Computed values

When ordered MoS₁.₅Te₀.₅ (P3m1, no. 156) (-1% strain applied along the [112̄0] axis) is calculated with rVV10 (remark: doubtful: the gap is so narrow that the bands may be inverted), the hole effective mass (harmonic mean over directions) is 1.055 mₑ.